Crystal; Symmetry; Functional; Result
InRuF6; R-3; DFT-r2SCAN; "nearest-neighbour Ru–F distance 2.00 Å; nearest-neighbour In–F distance 2.08 Å"
tetragonal Sr2RhH5; I4mm; DFT-r2SCAN; electron effective mass m* 0.74 mₑ
monoclinic Ni2Pt3Zn4; C2/m; DFT-r2SCAN; net spin moment 0.00 μB per atom
monoclinic Tl2SrTa2O7; C2/m; r²SCAN+rVV10; "electron effective mass along [100] 0.32 mₑ; effective electron mass in the b direction 0.32 mₑ"
rhombohedral Sc8ZrN6; R-3; DFT-r2SCAN; "principal EFG component Vzz at the N site 0.59 ×10²¹ V/m²; N quadrupolar asymmetry parameter ηQ 0.38; N quadrupolar coupling magnitude 0.290 MHz; highest-frequency N NQR line 0.245 MHz"
monoclinic Ca8Mg2Ag; C2/m; DFT-r2SCAN; "second-order elastic constant C11 31.4 GPa; second-order elastic constant C12 14.0 GPa; second-order elastic constant C13 19.0 GPa; second-order elastic constant C22 37.0 GPa; second-order elastic constant C23 15.4 GPa; second-order elastic constant C33 34.1 GPa"
tetragonal Sr2La4Mg2RuO12; P4/nmm; DFT-r2SCAN; volume per atom 13.6 Å³/atom
monoclinic RbNaPbSe2; C2/m; r²SCAN+rVV10; volume per atom 35.8 Å³/atom
CsRhH4; C2/c; DFT-HSE06; "calculated smallest direct gap 2.33 eV; bandgap calculated with spin–orbit coupling (SOC) 2.32 eV"
orthorhombic La3Ni; Pnma; DFT-r2SCAN; "electron occupation of the 5d subshell per lanthanum atom 2.3; occupied La 5d band center relative to the Fermi level -1.28 eV; electron occupation of the 4f subshell per lanthanum atom 0.1; occupied La 4f band center relative to the Fermi level -1.17 eV; electron occupation of the 3d subshell per nickel atom 8.8; occupied Ni 3d band center relative to the Fermi level -2.11 eV"
Ac5Nb2O12; C2/m; DFT-r2SCAN; "calculated smallest direct gap 1.08 eV; bandgap calculated with spin–orbit coupling (SOC) 0.95 eV"
Tl2CeAg2S4; C2/m; r²SCAN+rVV10; "mh* (∥ b) 0.83 mₑ; hole mass along an axis tilted 5° from [10−1] 5.1 mₑ; mh* (27° from c*) 9.2 mₑ"
triclinic C20H32MnN6O12; P-1; r²SCAN+rVV10; "average partial charge on nitrogen by Bader partitioning -1.33 e; average partial charge on hydrogen by Bader partitioning 0.19 e; average partial charge on manganese by Bader partitioning 1.58 e; average partial charge on carbon by Bader partitioning 0.77 e; average partial charge on oxygen by Bader partitioning -1.26 e"
orthorhombic Sc2TeSe2; Immm; r²SCAN+SOC; "SO split-off energy 0.64 eV; SOC-induced valence-band spin splitting 0.00 meV; valence-band spin-splitting coefficient α 0.00 eV Å; energy separation of the spin-split conduction bands 0.00 meV; coefficient α of the linear-in-k spin splitting in the conduction band 0.00 eV Å"
orthorhombic ZrVCr; Imma; DFT-r2SCAN; "average partial charge on zirconium by Bader partitioning 1.09 e; average partial charge on vanadium by Bader partitioning -0.24 e; average partial charge on chromium by Bader partitioning -0.85 e"
monoclinic La6IrAg2; P21/c; DFT-r2SCAN; "electron occupation of the 4d subshell per silver atom 9.7; occupied Ag 4d band center relative to the Fermi level -5.27 eV"